Calculated properties

HISS gives Mg2Ga2S2Se3 (No. 164) a CBM effective mass of 0.18 mₑ. DFT (LDA) predicts that Sc2BiSbTe6 (No. 6) (remark: doubtful) has a CBM effective mass of 1.46 mₑ. r2SCAN+D3(BJ) gives Zr2Br3ClI4 (No. 1) (remark: doubtful) a CBM effective mass of 2.47 mₑ. DFT-r2SCAN gives AlIn3O6 (No. 44) a CBM effective mass of 0.23 mₑ. r2SCAN+rVV10 gives BaBi2O6 (No. 162) a CBM effective mass of 0.45 mₑ. DFT-r2SCAN gives SrPtPoO6 (No. 149) a CBM effective mass of 1.03 mₑ. HSE06+D3 gives a sheet of HgPF6Br (P1) (1 layer) a CBM effective mass of 0.47 mₑ. rev-vdW-DF2 predicts that a two-dimensional crystal of W2S2SeTe (No. 8) (2 layers) has a CBM effective mass of 0.47 mₑ. mBEEF gives cobalt phosphosulphide (CoPS) (No. 31) a CBM effective mass of 0.79 mₑ. HSEsol predicts that Rb2K2LiAgAs2 (No. 2) has a CBM effective mass of 0.25 mₑ. mBEEF predicts that KTlCl2 (No. 160) has a CBM effective mass of 1.39 mₑ. WC gives Mg2HgZnS4 (No. 121) a CBM effective mass of 0.18 mₑ.